Computed values

We ran r2SCAN+rVV10 on (benzene)(1,3-cyclohexadiene)ruthenium adsorbed on bare Mo(110) (undissociated, 0.89 molecules/nm²) (remark: this method missed its lab check; partly dissociated, with a bond stretched by over 18%) and found that its E_slab+ads − E_slab − E_ads,free is -3.75 eV.
We ran HSE06-D3//r2SCAN+rVV10 on AlCl adsorbed on α-cristobalite SiO₂(101) with 4.9 × 10¹⁴ single silanols per cm² (undissociated, 0.61 molecules/nm²) (remark: the same calculation in r2SCAN+rVV10 missed its lab check; at best metastable, as a reacted form is lower in r2SCAN+rVV10) and found that its E_slab+ads − E_slab − E_ads,free is -0.80 eV.
When CH₃CH(CH₃)CH₃ on Ru(101̄5) is calculated with r2SCAN+rVV10//rev-vdW-DF2 (remark: the same calculation in rev-vdW-DF2 missed its lab check), the chemisorption or physisorption energy (negative if bound) is -1.00 eV and the formation energy referenced to gas-phase CH₄ and H₂ is 1.15 eV.
When HfCp2Cl2 adsorbed on amorphous HfO2 with 6.7 OH per nm² (undissociated, 0.84 molecules/nm²) is calculated with ωB97M-V//r2SCAN+rVV10 (remark: not checked against measurements; one small patch, and a learned potential made the glass), the E_slab+ads − E_slab − E_ads,free is -1.51 eV.
When HCOOH on Si(111) whose top Si atoms each carry one H (undissociated, 0.87 molecules/nm²) is calculated with ωB97M-V//r2SCAN+rVV10 (remark: not checked against measurements), the E_slab+ads − E_slab − E_ads,free is -0.20 eV.
We ran rev-vdW-DF2//r2SCAN+rVV10 on SiBr₄ on hydroxylated α-Al₂O₃(0001) with 15.3 bridging OH per nm² (undissociated, 0.73 molecules/nm²) (remark: not checked against measurements) and found that its E_slab+ads − E_slab − E_ads,free is -0.46 eV.
When CO adsorbed on bare rutile TiO2(110) (coverage 0.87 per nm², intact) is calculated with ωB97M-V//r2SCAN+rVV10 (remark: depends on the slab's thickness), the E_slab+ads − E_slab − E_ads,free is -0.52 eV.
We ran vdW-DF2 on AlCl₃ on clean TiC(100) (undissociated, 0.82 molecules/nm²) (remark: the same calculation in r2SCAN+rVV10 missed its lab check; counts from the monomer, though the vapour can be largely dimers) and found that its E_slab+ads − E_slab − E_ads,free is -1.86 eV.
We ran RPBE-D3//r2SCAN+rVV10 on H₂ at the β-Si₃N₄(0001) surface with F and NH densities of 6.0 and 6.0 per nm² (undissociated, 0.67 molecules/nm²) (remark: not checked against measurements) and found that its E_slab+ads − E_slab − E_ads,free is -0.10 eV.
We ran r2SCAN+rVV10 on CO on AlN(0001) with 75% of top Al sites capped by NH₂ and 25% by NH₃ (undissociated, 1.00 molecules/nm²) (remark: not checked against measurements; the slab has an unscreened polarization field) and found that its E_slab+ads − E_slab − E_ads,free is -0.14 eV.